[r²SCAN+rVV10] Mg15ZnO16 [Im-3m], (210) surface: surface energy = 1.99 J/m²
[r²SCAN+rVV10] (100) Cd3Cs2S3Te surface [Pna2_1]: surface energy = 0.31 J/m²